- scission of the Si-N bond of Si(OH)3-NHSiH3 (a Si3N4 model cluster) by HF2⁻ in aqueous solution, 6 further explicit waters, etchant at 1 mol/L, associative path: B3LYP-D4/C-PCM (remark: this method missed its lab check; ωB97M-V's Si-N barriers are far below those from measured etch rates) Gibbs free energy rise ΔG (25 °C, between the two barrier-defining points of ωB97M-V) 49.0 kJ/mol
- wet chemical oxidation of the Ga-As bond in GaAs (cluster model Ga(OH)2(H2O)-AsH2) by aqueous Br2, 3 further explicit waters, etchant at 1 mol/L, multistep oxidation: r²SCAN-D4/SMD//B3LYP-D4 (remark: this method missed its lab check; rough, as its top isn't a saddle; the metal has fewer neighbors than in many solids, so may react far more easily than its film; the metal may hold too few waters; ωB97M-V's barriers on metals are below measured ones) Gibbs energy of activation at 25 °C taken as the largest increase from the reactants or any preceding minimum 14.5 kJ/mol, log10 of the Eyring rate constant per bond (s⁻¹) at 25 °C and 1 M etchant 10.3
- adsorbed ruthenocene on an adsorbate-free GaP(110) surface, coverage 0.80 per nm², intact: ωB97M-V//r²SCAN+rVV10 (remark: the same calculation in r2SCAN+rVV10 missed its lab check) ΔE_ads (negative means binding) -0.75 eV
- 4H-SiC(11-20), clean before adsorbing 7.5 Br nm⁻², removal of one surface atom as CBr4(g), 1.07 nm² cell: RPBE//r²SCAN+rVV10 (remark: not checked against measurements; an upper bound) lowest-energy removal cost among the sites examined, any ligands taken off the surface 4.80 eV
- amorphous 1:4:1 indium-gallium-zinc oxide, Ga atom (bonded to 4 O; 2.92 Å from the defect) at an O vacancy (charge 0; the missing O was bonded to 2 Ga and 1 Zn; nearest metals Zn at 1.3 Å, Ga at 1.5 Å, Ga at 2.9 Å, Ga at 3.2 Å and Ga at 3.3 Å): LAK on r²SCAN geometries (remark: such values missed their lab check; a learned potential made the glass) NQCC C_Q for Ga-71 -23.2 MHz
- β-Si3N4(0001) with 6.0 NH2 and 6.0 NH per nm², band of the twist of SiH2 bonded to I and N (mixed with the bend of NH bonded to two Si; one mode per cell) at the reacting site after the step N-H* + SiH2I2 → N-SiH2I* + HI, 1.5 nm² cell: GGA-PBEsol (remark: not checked against measurements; the product may have lower forms; rough, from few k-points) IR intensity per cell summed over both in-plane directions 150 km/mol
- cubic Sc2O3, missing Sc atom, on the Sc site with 6 O neighbours at a mean 2.12 Å, net spin 0 μB at charge +1 and 1 μB at charge 0: HSE06 hybrid DFT (remark: the spin is unsure; may be a broken-symmetry spin state) configuration-coordinate difference ΔQ between the q = +1 and q = 0 equilibrium geometries 2.02 amu^½ Å, ΔR_max between charge states +1 and 0 0.17 Å
- bare Ti(0001), ordered monolayer of the amine C18H39N (R-NH2 → RNH2*, R = octadecyl), 3.85 molecules per nm², 2 per cell: BEEF-vdW on rev-vdW-DF2 geometries (remark: not checked against measurements; r2SCAN+rVV10's magnetism here may be an artefact) substrate work function before coating 4.53 eV
- silicon dangling bond backed by one germanium, one oxygen and one silicon atom near the interface of HfO2/SiO2 on Si0.5Ge0.5(001) strained to the silicon lattice, 0.7 Å into the Si0.5Ge0.5 from interface 1, the upper (001) face of Si0.5Ge0.5 against SiO2, total charge 0, reaction: Si-H → H in one of that atom's back bonds: RPBE + transition-state theory with a kT/h prefactor (remark: one path at one site in one model; the same calculation in HSE06 missed its lab check) log10 of the forward rate constant (s⁻¹) from the ZPE-corrected barrier at 125 °C -11.6, log10 of the forward rate constant (s⁻¹) from the ZPE-corrected barrier at 400 °C -1.4
- the reaction Ni(Me-amd)2* → Ni(CH3NC(CH3)NCH2)(Me-amd)* + H* on Ni/Si-terminated NiSi(111) precovered with 3.9 CH3 per nm², 1.54 nm² cell, Me-amd: N,N'-dimethylacetamidinate: harmonic transition-state theory on optB88-vdW//rev-vdW-DF2 (remark: the same calculation in rev-vdW-DF2 missed its lab check on clean surfaces' barriers; the layer rearranges into a higher form than its reference, and a lower one may exist; may be too fast, as any rise to the separated fragments isn't counted) log10(k1/s⁻¹), forward step, T = 200 °C 2.1, log10(k1/s⁻¹), forward step, T = 300 °C 3.9, log10(k1/s⁻¹), forward step, T = 400 °C 5.2, log10(sr) at 300 °C, with sr the reactive sticking coefficient without blocking by the layer 0.0
- amorphous 5:1:6 indium-gallium-zinc oxide, O atom (neighbours Zn at 1.98 Å (which has 5 O), Zn at 2.03 Å (4 O), In at 2.18 Å (6 O), In at 2.25 Å (6 O)), defect-free, quenched sample 7, 1 eV broadening, energy scale calibrated to ZnO's measured peak: r²SCAN with half a core hole (remark: such values missed their lab check; a learned potential made the glass) O K-edge absorption onset at a cross section of 0.25 Mb 531.56 eV, centre of gravity of the oxygen K-edge X-ray absorption spectrum over 528–548 eV 538.75 eV, O K-edge XANES peak energy (peak 1 of 3) 534.3 eV, E_peak (O K-edge XAS, 2nd of 3 peaks) 539.5 eV, O K-edge absorption peak energy (3rd of 3 peaks) 543.9 eV
- hydroxylated monoclinic HfO2(-111), with 2.3 terminal OH and 2.3 bridging OH per nm², band of the Si-O stretch of O bonded to Hf and Si (one mode per cell) at the reacting site after the step O-H* + Si(nPr)Cl3 → O-Si(nPr)Cl2* + HCl, 1.3 nm² cell: GGA-PBEsol (remark: not checked against measurements; the product may have lower forms; rough, from few k-points) IR intensity per cell summed over both in-plane directions 150 km/mol